Computed values

Compound, Symmetry, Functional, Volume per atom [A^3/atom]
MoPd3Si5, #156, DFT (PBEsol), 16